Calculated properties

Ba₂LaCu₂TlO₇ [Pmm2], +1% uniaxial strain along [001], other dimensions held; r2SCAN; average nearest-neighbour interatomic distance 2.176 Å; shortest Ba–neighbor distance in the first coordination shell 2.622 Å; maximum distance from Ba to its first-shell neighbors 2.950 Å
WTi₂V₂C₅ [R3m], +2.4% biaxial strain in the (0001) plane; PET-MAD-S 1.6 (machine-learned potential); energy difference ΔE with respect to the unstrained lattice 15.87 meV atom⁻¹; mean in-plane normal stress in the tension-positive convention 10.67 GPa
HfCu₃O₄ [P2/m], at 1.5 GPa; WC; near-Fermi-level density of states (DOS, window half-width ≈ 0.2 eV) 0.284 states/eV per atom; spin polarisation in the vicinity of the Fermi level -52.22 %; max. atomic spin moment m_s 0.510 μ_B
ScGaO₃ [R32], -2.4% biaxial strain in the (0001) plane; PBE; volume 10.7 Å^3/atom
MoTiCN [P4/mmm]; PBEsol (remark: doubtful: it includes the strain energy of another functional's geometry); formation enthalpy -0.78 eV atom⁻¹
ordered AlAs₀.₇₅Sb₀.₂₅ [Cm], +1% biaxial strain in the (010) plane; GFN1-xTB (tight binding); energy difference ΔE with respect to the unstrained lattice 1.703 meV atom⁻¹; mean in-plane normal stress in the tension-positive convention 1.184 GPa
ordered Zr₀.₅Ti₀.₅N [P4/mmm], +1.5% uniaxial strain along [001]; PET-MAD-S 1.6 (machine-learned potential); volume 11.1 Å^3/atom
ordered Hg₀.₅Zn₀.₅S₀.₅Se₀.₅ [P3m1], +1.6% biaxial strain in the (0001) plane; HSE06; calculated bandgap 0.85 eV
tetragonal barium titanate [P4mm], -2% uniaxial strain along [100]; PBEsol; frequency of the lowest Γ-point optical mode (negative values denote imaginary frequencies) -130.9 cm-1
InAg₇Se₄ [C2/m]; PBEsol; formation enthalpy 0.00 eV atom⁻¹
GST124, sheet; rSCAN (remark: doubtful); E_vac − E_VBM 4.73 eV
InGaO₃ [Cm]; HSE06@PBE; calculated bandgap 3.12 eV; vs expt.: InGaO3 (β-Ga2O3 type, C2/m): band gap 3.3 eV (approximate)
ordered In₀.₂₅Ga₀.₂₅Al₀.₅N [P-6m2], at 6 GPa; r2SCAN; volume 11.2 Å^3/atom
Pb3HgTe4 [R3m]; r2SCAN+rVV10; calculated direct gap E_g,dir 0.928 eV
Zn₅C₂Te [P-62m], -3% biaxial strain in the (0001) plane; PBE; volume 16.2 Å^3/atom
Cr₃Te [Fm-3m]; PET-OMat-S (machine-learned potential) (remark: without LO-TO splitting); ω_max(Γ) 249 cm-1
ordered Hf₀.₇₅Zr₀.₂₅O₂ [P-4m2], +2% biaxial strain in the (110) plane; PBEsol; electron band mass 1.02 m_e
PbSnSbF [Amm2]; SCAN (remark: doubtful: it includes the strain energy of another functional's geometry); formation enthalpy -0.62 eV atom⁻¹
Al₂B₃N₄P [Imm2], +1.12% shear strain between [001] and [100]; revTPSS; electron band mass 0.50 m_e
Ni3Sn2Bi2 [Cm], +2% uniaxial strain along [100], other dimensions held; optB86b-vdW; calculated bandgap 0.00 eV
CaCrCl₅ [C2/c], spins alternating (001) planes; RPBE+U (remark: doubtful: it includes the strain energy of another functional's geometry); energy referenced to the state obtained from a ferromagnetic (FM) initial guess 8.32 meV per Cr atom
iron diantimonide [Pnnm], -2.25% biaxial strain in the (010) plane, other dimensions held; PBEsol; average nearest-neighbour interatomic distance 2.500 Å; shortest Sb–neighbor distance in the first coordination shell 2.500 Å; maximum distance from Sb to its first-shell neighbors 2.513 Å
CuIn₂Al₃O₈ [Cm]; r2SCAN (remark: doubtful); near-Fermi-level density of states (DOS, window half-width ≈ 0.4 eV) 0.096 states/eV per atom
Pb₂TiTaO₆ [P4/mmm], on the lattice of Ba2TiTaO6; PBEsol; average nearest-neighbour interatomic distance 2.158 Å; average Pb-site bond length (12 nearest neighbors) 2.862 Å